DFT results

r2SCAN on r2SCAN+rVV10 geometries gives a C atom (in C12H31N4W; bonded to 3 H and N; 0.9 Å above the adsorbate-free surface's top heavy atom) of reacted W(NtBu)2(NMe2)2 (turned into C12H31N4W (with H from the slab, on O)) on a-Al$_{2}$O$_{3}$ (7.2 OH/nm²) (θ = 0.45 nm⁻²) (remark: one small patch, and a learned potential made the glass; the surface is metastable, as it has a lower form; other products may be lower) an initial-state Bader charge of C (no core hole) of 0.26 e, a final-state Bader charge of C, including the core-hole charge of -0.80 e and a ΔN$_{Bader}$ of the adsorbate (core-hole state minus ground state, overestimates charge transfer) of 0.08.

r2SCAN on r2SCAN+rVV10 geometries predicts that a C atom (in C5H7O2; bonded to O and 2 C; one of 2 alike) of reacted acetylacetone (enol) (split into C5H7O2 (on Hf) and H (on N)) on aminated m-HfO$_{2}$(001) (3.8 μ-NH$_{2}$ nm⁻², 3.8 μ-OH nm⁻²) (θ = 0.95 nm⁻²) (remark: the surface is metastable, as it has a lower form; other products may be lower) has an initial-state Bader charge of C (no core hole) of 0.63 e and a CLS_max − CLS_min for C 1s over like atoms (initial state) of 0.12 eV.

r2SCAN on r2SCAN+rVV10 geometries gives a C atom (in C2H5; bonded to 2 H and C, and to Si of the surface) of reacted AlEt3 (split into C4H10Al (on O) and C2H5 (on Si)) on dehydrated a-SiO$_{2}$ surface carrying free OH groups (1.4 per nm²) alongside strained, exposed Si atoms (θ = 0.69 nm⁻²) (remark: one small patch, and a learned potential made the glass; the surface is metastable, as it has a lower form; other products may be lower) an initial-state Bader charge of C (no core hole) of -0.69 e, a final-state Bader charge of C, including the core-hole charge of -1.38 e and a ΔN$_{Bader}$ of the adsorbate (core-hole state minus ground state, overestimates charge transfer) of 0.21.

r2SCAN on r2SCAN+rVV10 geometries gives a C atom (bonded to 3 H and N; C-N 1.46 Å) of intact adsorbed Hf(NMe2)4 on amorphous Si3N4 with 4.3 NH2 and 4.3 NH per nm² (coverage 0.86 per nm²) (remark: one small patch, and a learned potential made the glass; the surface is metastable, as it has a lower form; a bond of the surface opens) an initial-state Bader charge of C (no core hole) of 0.32 e, a final-state Bader charge of C, including the core-hole charge of -0.77 e and a ΔN$_{Bader}$ of the adsorbate (core-hole state minus ground state, overestimates charge transfer) of 0.10.

r2SCAN on r2SCAN+rVV10 geometries gives a C atom (bonded to 3 H and C; 2.7 Å above the adsorbate-free surface's top heavy atom) of intact adsorbed Ru(EtCp)2 on Ir(111) slab with a p(2×2) array of O adatoms in threefold fcc positions (¼ monolayer) (θ = 0.98 nm⁻²) (remark: partly dissociated, with a bond stretched by over 18%; the hole is probably overscreened in this small cell) a final-state Bader charge of C, including the core-hole charge of -1.10 e and a ΔN$_{Bader}$ of the adsorbate (core-hole state minus ground state, overestimates charge transfer) of 0.34.

r2SCAN on r2SCAN+rVV10 geometries gives a C atom (in C4H12NSi; bonded to 3 H and N; one of 2 alike) of reacted SiMe3(NMe2) (split into C4H12NSi (on Mo) and CH3 (on Mo)) on bare Mo(110) slab (θ = 0.89 nm⁻²) (remark: other products may be lower) an initial-state Bader charge of C (no core hole) of 0.28 e, a final-state Bader charge of C, including the core-hole charge of -0.81 e, a ΔN$_{Bader}$ of the adsorbate (core-hole state minus ground state, overestimates charge transfer) of 0.54 and a CLS_max − CLS_min for C 1s over like atoms (initial state) of 0.24 eV.

r2SCAN gives the (H$_{\mathrm{i}}$–B$_{\mathrm{Si}}$) defect complex in 4H-carborundum (#186) (4H polytype, 0 charge state, Si site with 4 C neighbors at 1.89–1.90 Å) an average Bader charge of 3 C atoms 1.9 Å from the defect center (lower-valued of 2 types at that distance) of -2.60 e, a q$_{Bader}$(C) for one atom 1.9 Å from the defect center (higher of 2 distinct values at this distance) of -2.03 e, a mean Bader charge on 3 Si atoms at 2.9 Å from the defect centre of 2.76 e, a mean Bader charge on 4 Si atoms at 3.0 Å from the defect centre of 2.71 e, a mean Bader charge on 3 Si atoms at 3.3 Å from the defect centre of 2.73 e and a mean Bader charge on 2 C atoms at 4.8 Å from the defect centre of -2.72 e.

r2SCAN on r2SCAN+rVV10 geometries predicts that a C atom (bonded to 3 H and Al, and to Ni of the surface; C-Al 2.08 Å, C-surface Ni 2.20 Å) of intact adsorbed AlMe3 on bare (010) surface of NiSi (space group Pnma, b < a and b < c) (θ = 0.89 nm⁻²) (remark: the thin slab distorts; the surface is metastable, as it has a lower form; at best metastable, as a reacted form is lower) has an initial-state Bader charge of C (no core hole) of -0.71 e, a final-state Bader charge of C, including the core-hole charge of -1.33 e and a ΔN$_{Bader}$ of the adsorbate (core-hole state minus ground state, overestimates charge transfer) of 0.48.

r2SCAN on r2SCAN+rVV10 geometries predicts that a C atom (in C5HF6O2; bonded to O and 2 C; one of 2 alike) of reacted hexafluoroacetylacetone (enol) (split into C5HF6O2 (on Ga) and H (on O)) on amorphous InGaZnO4 with 6.9 OH per nm² (coverage 0.86 per nm²) (remark: one small patch, and a learned potential made the glass; the surface is metastable, as it has a lower form; other products may be lower) has an initial-state Bader charge of C (no core hole) of 0.73 e and a CLS_max − CLS_min for C 1s over like atoms (initial state) of 0.11 eV.

r2SCAN on r2SCAN+rVV10 geometries gives a C atom (bonded to 2 O, and to Ru of the surface) of intact adsorbed CO2 on bare RuAl(110) (coverage 1.00 per nm²) an initial-state Bader charge of C (no core hole) of 1.58 e, a final-state Bader charge of C, including the core-hole charge of 0.49 e and a ΔN$_{Bader}$ of the adsorbate (core-hole state minus ground state, overestimates charge transfer) of 0.92.

r2SCAN on r2SCAN+rVV10 geometries gives a C atom (bonded to H and 2 C, and to Si of the surface; one of 2 alike) of intact adsorbed MgCp2 on bare (100)-oriented silicon surface with asymmetric dimers in a primitive (2×2) pattern (θ = 0.85 nm⁻²) (remark: partly dissociated, with a bond stretched by over 18%) an initial-state Bader charge of C (no core hole) of -0.55 e, a final-state Bader charge of C, including the core-hole charge of -1.40 e and a ΔN$_{Bader}$ of the adsorbate (core-hole state minus ground state, overestimates charge transfer) of 0.31.

r2SCAN on r2SCAN+rVV10 geometries gives a C atom (bonded to O and 2 C) of intact adsorbed acetone on bare Cu(111) slab (θ = 1.14 nm⁻²) an initial-state Bader charge of C (no core hole) of 0.93 e, a final-state Bader charge of C, including the core-hole charge of -0.21 e and a ΔN$_{Bader}$ of the adsorbate (core-hole state minus ground state, overestimates charge transfer) of 1.07.